Calculated properties

Calculations on Ru₂Pd₃Pt₃ in C222 with r²SCAN yield a reflectance at 589 nm of 76.47 %, a refractive index at 589 nm of 2.633, an extinction coefficient at 589 nm of 5.617, a refractive index at 193 nm of 0.913 and an extinction coefficient at 193 nm of 1.698.

Calculations on KAgCl₃ in R-3c (started as R-3c) with r²SCAN (remark: doubtful: two programs disagree under PBEsol) yield a reflectance at 589 nm of 23.24 %.

Calculations on AgNiS₂ in P6₃/mmc with rMS-RPBEl yield a reflectance at 589 nm of 51.02 %, a refractive index at 589 nm of 3.311, an extinction coefficient at 589 nm of 2.908, a refractive index at 193 nm of 1.269 and an extinction coefficient at 193 nm of 1.044.

With GGA-PBEsol, we obtain for La₂BiAlO₆ in I4/m a reflectance at 589 nm of 19.50 %, a refractive index at 589 nm of 2.581, an extinction coefficient at 589 nm of 0.000, a refractive index at 193 nm of 2.305 and an extinction coefficient at 193 nm of 1.519.

Calculations on YS2 in P42/mnm with TASK yield a reflectance at 589 nm of 6.186 %, a refractive index at 589 nm of 0.922, an extinction coefficient at 589 nm of 0.487, a refractive index at 193 nm of 1.820 and an extinction coefficient at 193 nm of 1.079.

With LAK, we obtain for MgTiCdGa in Pmmm (-0.5% biaxial strain in the (010) plane) a reflectance at 589 nm of 48.10 %, a refractive index at 589 nm of 3.298, an extinction coefficient at 589 nm of 2.635, a refractive index at 193 nm of 0.793 and an extinction coefficient at 193 nm of 2.615.

Calculations on stannite Cu2HgSnSe4 in I-42m (+2.4% biaxial strain in the (001) plane) with r²SCAN yield a reflectance at 589 nm of 26.64 %, a refractive index at 589 nm of 2.611, an extinction coefficient at 589 nm of 1.095, a refractive index at 193 nm of 2.087 and an extinction coefficient at 193 nm of 1.703.

Calculations on In4Bi in P-3m1 with r²SCAN yield a reflectance at 589 nm of 85.49 %, a refractive index at 589 nm of 1.672, an extinction coefficient at 589 nm of 6.241, a refractive index at 193 nm of 0.161 and an extinction coefficient at 193 nm of 1.909.

Calculations on cubic SrTiO3 in Pm-3m with HSE06+BSE yield a reflectance at 589 nm of 18.95 % and a refractive index at 589 nm of 2.542. Experimentally, it has a refractive index of 2.409 (single crystal, at 589 nm).

With GGA-PBEsol, we obtain for Zr₂S₂SeTe in P2₁/m a reflectance at 589 nm of 43.87 %, a refractive index at 589 nm of 2.574, an extinction coefficient at 589 nm of 2.360, a refractive index at 193 nm of 1.599 and an extinction coefficient at 193 nm of 1.847.

Calculations on AuAg₂Te₂ in C2/m (-1.2% biaxial strain in the (010) plane) with mBEEF yield a reflectance at 589 nm of 56.85 %, a refractive index at 589 nm of 2.840, an extinction coefficient at 589 nm of 3.403, a refractive index at 193 nm of 1.234 and an extinction coefficient at 193 nm of 1.805.

Calculations on Pd₆Cu₂B in Fm-3m (+2% biaxial strain in the (001) plane) with r²SCAN yield a reflectance at 589 nm of 62.74 %, a refractive index at 589 nm of 2.155, an extinction coefficient at 589 nm of 3.631, a refractive index at 193 nm of 1.443 and an extinction coefficient at 193 nm of 1.472.

With GGA-PBEsol, we obtain for PtSbS in P2₁3 (at 2 GPa) a reflectance at 589 nm of 41.82 %, a refractive index at 589 nm of 3.632, an extinction coefficient at 589 nm of 1.875, a refractive index at 193 nm of 1.912 and an extinction coefficient at 193 nm of 2.255.

Calculations on La₄NiPt₃Sn₂ in Cm (-1% biaxial strain in the (010) plane) with r²SCAN yield a reflectance at 589 nm of 49.49 %, a refractive index at 589 nm of 2.879, an extinction coefficient at 589 nm of 2.784, a refractive index at 193 nm of 1.233 and an extinction coefficient at 193 nm of 2.148.

With r²SCAN, we obtain for Ta₃Ti₅ in R32 a reflectance at 589 nm of 59.08 %, a refractive index at 589 nm of 3.187, an extinction coefficient at 589 nm of 3.691, a refractive index at 193 nm of 0.983 and an extinction coefficient at 193 nm of 2.436.

With GGA-PBEsol, we obtain for NdGaO₃ in Pm-3m a reflectance at 589 nm of 17.43 %, a refractive index at 589 nm of 2.352, an extinction coefficient at 589 nm of 0.398, a refractive index at 193 nm of 2.795 and an extinction coefficient at 193 nm of 1.004.